Formula; Space group; System; measured; Theory; Remark; Conduction-band effective mass [m_e]
Rb₂KAsF₆; Fm-3m; sheared by +1.5% between the [001] and [110] axes; -; PBEsol; doubtful: the k-points may have missed a band edge, or a crossing of bands; 1.60
CdZnTiSe4; I-4; +1.5% biaxial strain in the (001) plane; -; PBEsol; doubtful; 0.81
Rb₂TeCl₃Br₃; R3m; -; -; r²SCAN+rVV10; doubtful; 0.47
Pb6ZnS7; R-3m; -; -; r2SCAN; -; 0.27
K₂InGaSe₄; I-42m; -; -; LDA; -; 0.37
ordered MoS₀.₇₅Se₁.₂₅; Pm; uniaxial [100] strain of +1%, laterally clamped; -; GFN1-xTB (tight binding); doubtful: it relaxed to a cell whose proportions differ from the given one's by over 8%; 0.87
Si5Ge7N16; P1; -; -; GLLB-SC; -; 0.36
ordered ZnS₀.₅Se₀.₅; R3m; external pressure of 2 GPa; -; PBE; -; 0.14
SrAl₂TiO₆; P4/mmm; -; -; PBEsol; -; 0.86
Li₂PbTiO₄; I-4m2; -; -; LDA+U; doubtful; 0.89
WMoO6; P4212; -; -; PBEsol; -; 0.20
BiSb₃Se₃Te₃; -; sheet; -; PBEsol; -; 0.10
sodium hexafluoroarsenate (NaAsF₆); Fm-3m; -; -; PBE; -; 0.94
Zr₂GeSiO₈; P3; ε_[11-20] = -1.5%, uniaxial; -; PBEsol; -; 0.79
In4AlP5; Imm2; -1.6% biaxial strain in the (100) plane; -; PBE; -; 0.08
Mg₅ZnO₆; C2/m; -; -; PBEsol; -; 0.33
CaPbTi₂O₆; Imm2; -; -; PBEsol; doubtful; 0.85
beta-InSe; P63/mmc; -4.5% biaxial strain in the (0001) plane, other dimensions held; unstrained InSe (phase not stated): electron mass = 0.143 m_e; PBE+D3; -; 0.10
moschelite (mercurous iodide); -; external pressure of 3 GPa; -; vdW-DF-cx; -; 0.15
Al8Se7S; P3m1; -; -; LDA; -; 0.60
Sr2MgWO6; Fm-3m; at 2 GPa; -; PBEsol; doubtful; 1.04
TiSnS₄; P3m1; uniaxial [11-20] strain of -2.25%, laterally clamped; -; PBE+D3(BJ); doubtful: the gap is so narrow that the bands may be inverted; 0.66
Ag₂Na₂Cl₃Br; Pmm2; -; -; PBE; -; 0.34
Zn3S2Se; P3m1; +1.5% biaxial strain in the (0001) plane; -; optB88-vdW; -; 0.14
AlGaZnO4; R3m; +3% uniaxial strain along [11-20], other dimensions held; -; PBE; -; 0.24
WCrO₆; P2₁/m; (001) in-plane biaxial strain of +3%; -; rev-vdW-DF2; -; 1.60
SnGe₂Si₃N₈; Pm; external pressure of 10 GPa; -; SCAN; -; 0.41
WMo2S6; Cm; +1.5% biaxial strain in the (001) plane; -; PBE+D3(BJ); doubtful; 0.59
WSSe; -; sheet, uniaxial ε = +4% along the shortest lattice translation; -; PBEsol; -; 0.29
lithium thiogallate (LiGaS₂); R-3m; -; -; SCAN; -; 0.45
silica (SiO₂); Ima2; (001) in-plane biaxial strain of +1%; SiO2 (amorphous): electron mass = 0.5 m_e (film, tunnelling effective mass, thermally grown thin oxide, Fowler-Nordheim tunnelling); PBE+D3; -; 0.60
HfSi₃O₈; P-4m2; -; -; PBEsol; -; 0.67